Simulation summary

| Compound | Symmetry | Method | Remark | Energy relative to the composition-weighted average of RhAl and PtAl in their Pm$\bar{3}$m forms [meV per atom] |
|---|---|---|---|---|
| PtRh$_{3}$Al$_{4}$ | #229 | PBEsol | doubtful: the cell and its end members may not have kept one structure | 17.36 |